r2SCAN on HSE06 geometries predicts that N on Si's site in diamond cubic Si (Fd-3m) (charge 0, spin 1/2, about C3v symmetry, nucleus: Si with 4 Si at 2.35 to 2.36 Å, 5.83 Å from the atom with the most spin, mean of 3 alike) has a N↑ − N↓ in the atom's Voronoi cell of 0.018 electrons.